Computed values

HSE06@PBE run on BiSb5Te9, sheet, +1% uniaxial strain along a shortest lattice vector finished: ionization potential (IP) = 5.28 eV
DFT-LDA run on tetragonal Fe3VN (P4/mmm, tetragonal), -1% biaxial strain in the (110) plane finished: N(E) within ~0.2 eV of EF = 1.027 states/eV per atom, spin polarization near the Fermi level = 12.79 %, max. atomic spin moment ms = 2.130 μ_B
SevenNet-l3i5 (machine-learned potential) run on trigonal PbSn4Ge3 (P3m1, trigonal) finished: K0 = 46 GPa
DFT (r2SCAN) run on orthorhombic Cd3Pb3STe5 (Pmmm, orthorhombic) (remark: doubtful: it includes the strain energy of another functional's geometry) finished: heat of formation = -0.41 eV/atom
GFN1-xTB (tight binding) run on trigonal ordered WS0.75Se1.25 (P3m1, trigonal), +2.25% uniaxial strain along [0001], other dimensions held (remark: doubtful: it relaxed to a cell whose proportions differ from the given one's by over 8%) finished: theoretical band gap = 1.48 eV
DFT-LDA run on cubic ordered Sc0.25Al0.75N (P-43m, cubic) finished: density = 3.419 g/cm3, nearest-neighbor distance averaged over all atoms = 1.914 Å, cell length a = 4.454 Å, average distance from the Sc site to its 4 nearest neighbors = 2.028 Å
DFT (PBE) run on monoclinic Pt3Ti2Zr2Si5 (C2, monoclinic) finished: N(E) within ~0.4 eV of EF = 0.622 states/eV per atom
DFT (PBEsol) run on trigonal MgSiNSb (P3m1, trigonal), +2% uniaxial strain along [0001] (remark: without LO-TO splitting) finished: top zone-centre optical mode = 852 1/cm
DFT (PBEsol) run on trigonal TiSiC2 (P3m1, trigonal), +1.6% biaxial strain in the (11-20) plane, other dimensions held finished: energy relative to the unstrained structure = 6.472 meV atom⁻¹, avg. in-plane stress (+ = tension) = 6.155 GPa
DFT (PBEsol) run on cubic lead titanium oxide (Pm-3m, cubic) (remark: without LO-TO splitting) finished: top zone-centre optical mode = 487 1/cm [experimental value: PbTiO3 (tetragonal, P4mm): highest zone-centre phonon = 794 cm⁻¹ (single crystal, A1(LO3) mode, Raman)]
DFT (PBE) run on ilmenite-type magnesium metastannate finished: volume = 12.0 A^3/atom
DFT (PBEsol) run on trigonal Sn2CuAu (P-3m1, trigonal) finished: volume = 20.3 A^3/atom
DFT (r2SCAN) run on ZrWC2 (Pmm2), -1% uniaxial strain along [001] finished: volume = 11.8 A^3/atom
DFT (r2SCAN) run on rhombohedral Ti2NiCoO6 (R3, rhombohedral), +1.2% uniaxial strain along [0001] (remark: not the ground state) finished: cell length a = 5.027 Å, unit cell dimension c = 13.94 Å, density = 5.051 g/cm3, nearest-neighbor distance averaged over all atoms = 1.903 Å, d_min(O–first shell) = 1.867 Å, longest O bond length in the first coordination shell = 2.168 Å
DFT (PBEsol) run on monoclinic B6N5P (Cm, monoclinic) finished: volume = 6.8 A^3/atom
MACE-MPA-0 (machine-learned potential) run on triclinic NbTaY3La3S14 (P1, triclinic) finished: volume = 23.9 A^3/atom